Computed values

HSE06 on r2SCAN+rVV10 geometries predicts that an M-phase (P21/c) HfO2 (100) film with 6 layers of metal ions and vacuum on both sides (H2O uptake: 1 per 27 Å² per face) (remark: not checked against measurements; sensitive to the arrangement of H) has a magnitude of the difference between its faces' vacuum levels of 0.00 eV and a change in ionisation energy from the bare film (from the bulk band edge, mean of both faces) of -0.98 eV.
r2SCAN on r2SCAN+rVV10 geometries gives an M-phase (P21/c) ZrO2 (111) film with 5 layers of metal ions and vacuum on both sides (HF uptake: 1 per 49 Å² per face) (remark: not checked against measurements; sensitive to the arrangement of H) a magnitude of the difference between its faces' vacuum levels of 0.00 eV.